With GFN1-xTB (tight binding), we obtain for AgCl4Cu3 (space group I-42m) (+1.6% biaxial strain in the (001) plane, other dimensions held) an E(ε) − E(0) of 3.975 meV atom⁻¹ and a mean in-plane stress σ∥ (positive = tensile) of 1.733 GPa.